First-principles data

Bi2TiHf3P2 (No. 156), O substitutional on P (O_P) (next to 3 Hf and 3 Ti), with 25% oxygen by HISS+SOC -> average DOS within approximately ±0.4 eV of the Fermi level 0.319 states/eV per atom